First-principles data

Q: What does DFT-HSE06 give for the Ge dangling bond backed by Ge_2O, with added SH, in the interface region of HfO2 on a Ge(001) substrate (interface 2 (lower Ge(001) face in contact with HfO2), 0.3 Å into the Ge) (remark: one site in one model; the site was built around H, so may be tight; a lower structure may be missing; a nearby site is lower; a lower state of another sort isn't counted; not checked against measurements)?
A: The E_bind (>0 = bound) relative to free SH•, charge 0 before and after is 1.46 eV, the passivation energy relative to a free SH radical (positive for binding), mid-gap Fermi level in Ge is 1.15 eV and the binding energy relative to an isolated SH radical (positive if bound), E_F at the Ge conduction-band minimum is 0.82 eV.